rev-vdW-DF2 run on SiHCl2 adsorbed on Si-terminated PtSi(011) (b < a < c) precovered with 17.7 Pt nm⁻², periodic surface cell of 1.58 square nanometres (remark: an adsorbed state may be short-lived) finished: net Bader charge on the adsorbate = 0.47 e, work function change on adsorption = -0.07 eV, highest harmonic wavenumber of the adsorbate = 2143 cm-1
ωB97M-V//ωB97X-D3(BJ) run on complex between the products AlBrCl2 and HCl of the gas-phase AlCl3 + HBr protolysis, spin singlet (remark: not checked against measurements) finished: enthalpy at 298 K relative to the separated reactants = -33.3 kJ/mol
DFT-HSE06 run on monoclinic ZrO2, Ta_Zr defect, charge 0, spin 1/2, about C1 symmetry, nucleus: Zr with 7 O at 2.05 to 2.28 Å, 3.44 Å from the atom with the most spin (remark: not checked against measurements) finished: quadrupole coupling eQVzz/h of ⁹¹Zr = -23.2 MHz, field-gradient asymmetry η = 0.14
harmonic transition-state theory on rev-vdW-DF2 run on reaction Al(C2H5)2(EtCp)* → Al(C2H5)(EtCp)* + C2H5* on Al/Ru-terminated RuAl(110) (remark: this method missed its lab check on barriers; an adsorbate's ring lies on the surface, and has nearly left its metal) finished: log10 of the forward rate constant in s⁻¹ (200 °C) = 12.0, log10 of the forward rate constant in s⁻¹ (300 °C) = 12.3, log10 of the forward rate constant in s⁻¹ (400 °C) = 12.5, log10 of the backward rate constant in s⁻¹ (300 °C, per site at unit coverages) = 9.4
DFT-r2SCAN run on NbC (Fm-3m), interstitial F, most stable site, F takes a site of C and pushes that atom out, F next to 6 Nb and 4 C, host C displaced off the lattice sites finished: Bader charge of F = -0.89 e, Bader volume of F = 9.7 Å³
harmonic transition-state theory on RPBE//rev-vdW-DF2 run on the reaction ScCp3* → Sc(cyclo[CCHCHCHCH])Cp2* + H* on Al/Sc-terminated Al3Sc(111) precovered with 15.3 Al per nm², 2.03 nm² cell (remark: the surface itself rearranges; the barrier may be too high, as the path starts above the reactants' lowest state; a lower path, on which other bonds change too, may exist; the barrier may be too low, as DFT didn't follow the whole path; may be too fast, as any rise to the separated fragments isn't counted) finished: log10 of the forward rate constant in s⁻¹ (200 °C) = 0.8, log10 of the forward rate constant in s⁻¹ (300 °C) = 2.8, log10 of the forward rate constant in s⁻¹ (400 °C) = 4.2
ωB97M-V/SMD//B3LYP-D4 run on hydrolytic cleavage of the silicon–nitrogen bond of the SiCN model compound SiF3-NHSi(CH3)3 by H2O in an aqueous medium, microsolvated by 3 additional waters, in pure water, associative channel (remark: this method missed its lab check) finished: electronic energy of the third intermediate relative to the separated reactants (adduct) = -82.4 kJ/mol, electronic energy of the product complex relative to the separated reactants = -123.0 kJ/mol
DFT-PBEsol run on bare Rh(111) surface, band of the antisymmetric C-H stretch of CH3 bonded to C (the highest in wavenumber of 3 such; 2 modes per cell) at the reacting site after the step ZnEt2 → ZnEt* + Et*, slab model with a cell area of 1.0 nm² (remark: such values missed their lab check in r2SCAN+rVV10; the product may have lower forms) finished: harmonic wavenumber (intensity-weighted mean) = 2995 cm-1